Simulation summary

[PET-OMAD-S (machine-learned potential)] rhombohedral ordered In0.6Ga0.4P0.4As0.6(11-20) surface (R3m, rhombohedral), 8.3 Å film: surface energy σ = 0.60 J m-2
[DFT-PBE] P2-CoNaO2(11-20) surface (P6_3/mmc, hexagonal), 4.4 Å film: surface energy σ = 1.42 J m-2
[DFT-PBE] tetragonal YBa2Cu3O6 (P4/mmm), (101) surface, 11.1 Å film: surface energy σ = 0.81 J m-2
[DFT-PBEsol] SrCo2As2 (I4/mmm), (101) surface, 7.4 Å film: surface energy σ = 1.04 J m-2
[DFT-PBEsol] δ′-NTi2(100) surface (I4_1/amd, tetragonal), 8.2 Å film: surface energy σ = 2.09 J m-2
[DFT-r2SCAN] TiVCN (P4/mmm), (110) surface, 8.3 Å film: surface energy σ = 1.44 J m-2
[PW91] Nb2RhGa (Pmmm), (110) surface, 6.9 Å film (remark: doubtful: it includes the strain energy of another functional's geometry): surface energy σ = 1.65 J m-2
[DFT-PBEsol] hexagonal NZr(10-10) surface (P6_3/mmc, hexagonal), 5.5 Å film: surface energy σ = 2.30 J m-2
[DFT-PBE] W(311) surface, 3.8 Å film: surface energy σ = 3.55 J m-2; vs lab value: W (Im-3m): mean surface energy 2.9 J/m² (crystal-vapor)
[SevenNet-l3i5 (machine-learned potential)] ZrTa2C3 (Immm), (001) surface, 14.5 Å film: surface energy σ = 2.96 J m-2
[WC] rhombohedral ordered LiCd0.5Zn0.5P(11-20) surface (R3m, rhombohedral), 4.2 Å film: surface energy σ = 0.65 J m-2
[PET-OMat-S (machine-learned potential)] NTi(001) surface, 14.9 Å film: surface energy σ = 1.10 J m-2
[BLYP] orthorhombic AlW2(001) surface (Fmmm, orthorhombic), 19.6 Å film (remark: doubtful: it includes the strain energy of another functional's geometry): surface energy σ = 2.82 J m-2
[PET-OMAD-S (machine-learned potential)] orthorhombic SeTi(100) surface (Pnma, orthorhombic), 9.6 Å film (remark: doubtful: the cells may differ in a second way, such as a distortion that only some of them made, so their differences needn't come from the stated change): surface energy σ = 1.46 J m-2
[PET-OMat-S+D3(BJ) (machine-learned potential)] MgCd2Zn2Te5 (R3m), (11-20) surface, 4.5 Å film: surface energy σ = 0.35 J m-2
[SevenNet-l3i5 (machine-learned potential)] tetragonal ordered Ba0.5Sr0.5O(110) surface (P4/mmm, tetragonal), 8.2 Å film: surface energy σ = 0.35 J m-2
[PET-OMat-S (machine-learned potential)] cubic B6Y(111) surface (Pm-3m, cubic), 9.3 Å film: surface energy σ = 1.43 J m-2
[DFT-PBEsol] wurtzite GaP (P63mc), (11-20) surface, 11.5 Å film: surface energy σ = 0.78 J m-2; vs lab value: GaP (F-43m): surface energy 1.5 J/m² (single crystal, (110) face, indentation bend fracture)
[DFT-r2SCAN] zinc-blende BP(110) surface, 9.6 Å film (remark: doubtful: it includes the strain energy of another functional's geometry): surface energy σ = 2.10 J m-2
[DFT-PBEsol] MgSiO3 (C2/m), (100) surface, 20.7 Å film: surface energy σ = 1.13 J m-2
[MACE-MPA-0 (machine-learned potential)] rutile O2Ru(100) surface, 4.5 Å film: surface energy σ = 1.32 J m-2
[DFT (LDA)] LaNi2P2 (I4/mmm), (100) surface, 4.0 Å film (remark: doubtful: it includes the strain energy of another functional's geometry): surface energy σ = 1.59 J m-2
[PET-OMat-S (machine-learned potential)] MnP-type ZrTe (Pnma), (001) surface, 10.6 Å film: surface energy σ = 0.88 J m-2
[EAM (force field)] monoclinic ordered W0.2Mo0.8(100) surface (C2/m, monoclinic), 12.9 Å film: surface energy σ = 2.45 J m-2